| crystal | case | method | Mo 3d5/2 XPS peak position on a Fermi-referenced binding-energy scale calibrated with one measured line [eV] | XPS chemical shift of Mo 3d5/2 from the substrate component [eV] | initial-state Mo 3d5/2 chemical shift referenced to the substrate signal [eV] | final-state (screening) contribution to the Mo 3d5/2 binding energy shift from the substrate line [eV] |
|---|---|---|---|---|---|---|
| p(2×1)-O/Mo(110) (0.5 ML, threefold hollow) | surface Mo atom (bonded to O and 10 Mo, and to O of the adsorbate; 1.0 Å below the adsorbate-free surface's top heavy atom) beside intact adsorbed CO2, adsorbed at a surface density of 0.89 × 10¹⁴ per cm² | r²SCAN ΔSCF on r²SCAN+rVV10 geometries | 228.31 | 0.41 | 0.53 | -0.12 |